We ran PBEsol on a neutral Li interstitial in NiO (R-3m) (28-atom cell, O-rich) and found that its E_f is 1.62 eV.
When a neutral C vacancy (site 1 of 3) in Ti8C5 (R-3m) (26-atom cell, Ti-rich) is calculated with SevenNet-l3i5 (machine-learned potential), the E_f is 0.71 eV.
We ran PBE on a neutral S-site vacancy (V_S) (next to 1 Cd and 3 Zn) in ordered Cd₀.₄Zn₀.₆S₀.₈Se₀.₂ (Cm) (30-atom supercell, referenced to the pure elements) and found that its E_f is 2.95 eV.
When a neutral S vacancy (site 2 of 2) in SnSSe (P3m1) (24-atom cell, from the pure elements) is calculated with PBE+D3 (remark: doubtful: it includes the strain energy of another functional's geometry), the E_f is 1.54 eV.
We ran revPBE+D3(BJ) on a neutral In-on-P antisite defect (In_P) in ordered In₀.₅Ga₀.₅P₀.₅Sb₀.₅ (Pmm2) (32-atom supercell, referenced to the pure elements) (remark: doubtful: it includes the strain energy of another functional's geometry) and found that its E_f is 1.51 eV.
We ran PBEsol on a neutral Ge-on-Nb antisite defect (Ge_Nb) in NbGe₂ (P3₂12) (in the germanium-rich limit, using a cell of 27 atoms) and found that its E_f is 2.15 eV.
When a neutral Al interstitial in GaAlS3 (C2/m) (30-atom cell, from the pure elements) is calculated with SevenNet-l3i5+D3(BJ) (machine-learned potential), the E_f is 0.89 eV.
We ran PBE+D3(BJ) on a neutral S-site vacancy (V_S) (next to 3 Nb) in NbWS₄ (P6̄m2) (24-atom supercell, referenced to the pure elements) and found that its E_f is 2.84 eV.
We ran PBEsol on the neutral Ga self-interstitial (Gaᵢ) in InGa₂Al₃N₆ (Pm) (24-atom supercell, referenced to the pure elements) and found that its E_f is 7.71 eV.
When a neutral Ge-site vacancy (V_Ge) (site 2 of 2) in Ge₂InSbTe₅ (P3m1) (36-atom supercell, referenced to the pure elements) is calculated with r2SCAN (remark: doubtful: it includes the strain energy of another functional's geometry), the E_f is 0.49 eV.
We ran r2SCAN on a neutral Cu interstitial in SrCeO3 (P3m1) (under -1.5% of biaxial strain in the (0001) plane (on the ordered crystal's own axes), 45-atom cell, from the pure elements) (remark: doubtful: it includes the strain energy of another functional's geometry) and found that its E_f is 2.20 eV.
We ran PBEsol on the neutral Sn self-interstitial (Snᵢ) in ordered MgSn₀.₅Si₀.₅N₂ (I4̄) (32-atom supercell, referenced to the pure elements) and found that its E_f is 7.75 eV.
We ran PBEsol on a neutral Cs-site vacancy (V_Cs) (6-fold site) in cubic Cs₃AlF₆ (40-atom supercell, referenced to the pure elements) (remark: doubtful: the cells may differ in a second way, such as a distortion that only some of them made, so their differences needn't come from the stated change) and found that its E_f is 5.37 eV.
We ran PBEsol on a neutral Si-site vacancy (V_Si) (site 3 of 6) in ordered Ge₀.₄Si₀.₆ (Cm) (in the silicon-rich limit, using a cell of 30 atoms) and found that its E_f is 3.28 eV.
We ran r2SCAN on a neutral S-site vacancy (V_S) (next to 2 Sn) in SrSnS₃ (Pnma) (40-atom supercell, referenced to the pure elements) and found that its E_f is 1.88 eV.
When a neutral Ge-site vacancy (V_Ge) (site 1 of 4) in ordered GeS₀.₅Se₀.₂₅Te₀.₂₅ (Pm) (32-atom supercell, referenced to the pure elements) is calculated with MACE-MPA-0 (machine-learned potential) (remark: doubtful: it includes the strain energy of another functional's geometry), the E_f is 0.49 eV.